the orthorhombic potassium gold selenide KAuSe (010) surface [No. 63] (16.3 Å film) was studied in WC, where its surface energy equals 0.24 J/m². Within r2SCAN+SOC, the monoclinic intermetallic Pd8AgGa2 (110) surface [No. 12] (7.6 Å film) (remark: doubtful: it includes the strain energy of another functional's geometry) is found to have a surface energy of 1.58 J/m². Within MS-PBEl, the (101) surface of YbPb [P4/mmm] (5.5 Å film) (remark: doubtful: it includes the strain energy of another functional's geometry) is found to have a surface energy of 0.59 J/m². the orthorhombic YNbN2O (010) surface [No. 26] (6.2 Å film) was studied in r2SCAN+D3(BJ), where its surface energy equals 1.01 J/m². the cubic intermetallic CuZnBi (110) surface [No. 216] (8.7 Å film) was studied in GGA-PBEsol, where its surface energy equals 0.57 J/m². Within GGA-PBEsol, the rhombohedral intermetallic Ba2AgCu (11-20) surface [No. 160] (6.9 Å film) is found to have a surface energy of 0.56 J/m². Within LDA, the (100) surface of Mg3SSe2 [Immm] (7.6 Å film) (remark: doubtful: it includes the strain energy of another functional's geometry) is found to have a surface energy of 0.90 J/m². the orthorhombic potassium palladium sulfide K2PdS2 (010) surface [No. 36] (11.5 Å film) was studied in LDA (remark: doubtful: it includes the strain energy of another functional's geometry), where its surface energy equals 0.57 J/m². Within MS2, the trigonal scandium aluminum silicide ScAl2Si2 (0001) surface [No. 164] (6.2 Å film) (remark: doubtful: it includes the strain energy of another functional's geometry) is found to have a surface energy of 0.98 J/m². The (110) surface of Pt3AuZn4 [P4/mmm] (10.1 Å film) was studied in HISS (remark: doubtful: it includes the strain energy of another functional's geometry), where its surface energy equals 1.64 J/m². Within r²SCAN, the (001) surface of LaRuSn [C2/m] (9.9 Å film) is found to have a surface energy of 0.78 J/m². Within SG4, the monoclinic intermetallic Y8FeGa2 (110) surface [No. 12] (14.3 Å film) (remark: doubtful: it includes the strain energy of another functional's geometry) is found to have a surface energy of 1.10 J/m². Within optPBE-vdW, the tetragonal intermetallic CrCo5Ga4 (110) surface [No. 123] (8.0 Å film) (remark: doubtful: it includes the strain energy of another functional's geometry) is found to have a surface energy of 1.58 J/m². Within mBEEF, the hexagonal intermetallic BaAg2 (11-20) surface [No. 191] (12.0 Å film) (remark: doubtful: it includes the strain energy of another functional's geometry) is found to have a surface energy of 0.56 J/m². the rhombohedral ordered In0.5Ga0.5O (11-20) surface [No. 166] (4.5 Å film) was studied in r2SCAN+D3(BJ)-ATM (remark: doubtful: it includes the strain energy of another functional's geometry), where its surface energy equals 1.53 J/m². Within PET-OMat-S (machine-learned potential), the (001) surface of CrSbS3 [Pnma] (18.8 Å film) is found to have a surface energy of 0.10 J/m².